First-principles data

Compound  Symmetry  Case  Method  Result
Fe₆AgSn₄  R3̄m  -  DFT-PBEsol  magnetic moment per atom 1.13 μB per atom
Ni₄Cu₃Sn₇  P3m1  -  DFT-PBEsol  density 7.664 g/cm³; avg. NN distance r_NN 2.659 angstrom; a 3.566 angstrom; lattice parameter c 24.72 angstrom; mean distance between the Sn site and its first-shell neighbors 3.215 angstrom
hcp Ru  P63/mmc  -  WC  DOS within ~0.2 eV of E_F 0.785 states/eV per atom; mean carrier speed at the Fermi energy 6.843 10⁵ m/s
GeBiSbTe4  C2/m  -2.4% biaxial strain in the (001) plane  DFT-PBEsol  volume 29.2 Å3/atom
TiTaO4  P-4m2  at 8 GPa  DFT-PBEsol  volume 9.7 Å3/atom
ordered In₀.₂₅Ga₀.₇₅P₀.₇₅Sb₀.₂₅  Pmm2  +2.4% uniaxial strain along [100]  PBEsol+D3(BJ)  DOS within ~0.2 eV of E_F 0.013 states/eV per atom
WAg  Pm3̄m  -  EAM (force field)  volume 16.5 Å3/atom
CoNi4Si10  I4/mmm  -3% uniaxial strain along [100]  SevenNet-l3i5 (machine-learned potential)  volume 13.2 Å3/atom